Crystal; Symmetry; System; Method; Remark; Result
Cs4BaCaCl4IBr3; Amm2, No. 38; -; HSE; -; theoretical energy band gap 5.17 eV
Mg6Ir2Rh; -; (0001)-oriented film, thickness: approx. 8 Å, indexing: ordered cell, substitution: Hg for outermost Mg; BLYP; -; electron work function 3.88 eV
LiBa4Ru3O12; Im-3m, No. 229; neutral O vacancy (next to 1 Li and 1 Ru), 40-atom cell, μi = μi(pure element); GGA-PBEsol; "not the ground state; doubtful"; formation energy 2.32 eV
Ti15In6BiAs2; Fmmm, No. 69; -; r2SCAN+rVV10; doubtful: it includes the strain energy of another functional's geometry; ΔE_mix vs. I4/mmm Ti5In2Bi and I4/mmm Ti5In2As 9.069 meV per atom
Zr2TiN2; C2/m; (010) surface, 6.9 Å film; HISS; -; theoretical energy band gap 0.00 eV
Al5GaN5P; R3, No. 146; -; PET-OMat-S+D3(BJ) (machine-learned potential); -; "Voigt–Reuss–Hill shear modulus 93.07 GPa; E_Hill 234.9 GPa; elastic stiffness coefficient c11 301.4 GPa; elastic stiffness coefficient c12 115.8 GPa; elastic stiffness coefficient c13 81.42 GPa; elastic stiffness coefficient c33 319.7 GPa"
BaGa2Al4; Cmmm; (110) surface, 8.6 Å film; HSE; doubtful; DOS within ~0.2 eV of EF 0.296 states/eV per atom
ScMnPt2(100) slab; I4/mmm, No. 139; film thickness 8.2 Å; r²SCAN; -; net spin moment 1.14 μB/atom
Ta2WB2(100) slab; P4/mbm, No. 127; film thickness 9.1 Å; GGA-PBEsol; -; specific surface energy 4.06 J/m2
Mg2SiGeO6; Cm, No. 8; -; r²SCAN; doubtful: the cell and its end members may not have kept one structure; ΔE_mix vs. Cm MgSiO3 and Cm MgGeO3 -34.17 meV per atom
RbMnVCl6(11-20) slab; P312, No. 149; film thickness 12.6 Å; GGA-PBEsol; -; electron work function 5.40 eV
W6Nb5MoPt4; I-42m, No. 121; -; PET-OMAD-S (machine-learned potential); doubtful: it relaxed to a cell whose proportions differ from the given one's by over 8%; formation energy per atom -0.11 eV per atom